First-principles data

Li2ThGeSeS3 (No. 6) by TASK → m_h* (harmonic average over directions) 0.492 m_0
Zn5S3SeTe (No. 44) by EV93 (remark: doubtful) → m_h* (harmonic average over directions) 0.524 m_0
BeCdGeO4 (No. 82) by r2SCAN → m_h* (harmonic average over directions) 1.920 m_0
BaZrN2 (I-42d) by r2SCAN+rVV10 → m_h* (harmonic average over directions) 0.886 m_0
BiAlS3 (P21/m) by PBEsol → m_h* (harmonic average over directions) 0.478 m_0, arithmetic mean of the Voigt and Reuss shear moduli 21.72 GPa, Young's modulus (Voigt–Reuss–Hill average) 55.87 GPa, Voigt-Reuss-Hill Poisson ratio ν_VRH 0.286, longitudinal sound speed in the polycrystalline material 3.885 km/s
SnSi3GeO9 (No. 5) by HSE06 → m_h* (harmonic average over directions) 3.743 m_0, arithmetic mean of the Voigt and Reuss shear moduli 64.60 GPa, Young's modulus (Voigt–Reuss–Hill average) 162.8 GPa, frequency of the highest optical mode at Γ in the computed cell 1106 cm^-1, alloy formation enthalpy from the C2 parent compounds SnGe4O9 and SnSi4O9 -25.08 meV per atom, Voigt-Reuss-Hill Poisson ratio ν_VRH 0.260
SnZn3Se4 (No. 160) by r2SCAN → m_h* (harmonic average over directions) 0.450 m_0
Ca2AlVO6 (No. 225) by PBEsol (remark: doubtful) → m_h* (harmonic average over directions) 1.046 m_0
ScInAu2O6 (No. 10) by rMS-RPBEl (remark: doubtful) → m_h* (harmonic average over directions) 1.585 m_0
CsVCl6 (F-43m) by PBEsol (remark: doubtful) → m_h* (harmonic average over directions) 2.087 m_0
Li2CaI4 (No. 12) by r2SCAN+D3(BJ)-ATM → m_h* (harmonic average over directions) 0.821 m_0
FrRb2Ag3As2 (R-3m) by MS0 → m_h* (harmonic average over directions) 0.808 m_0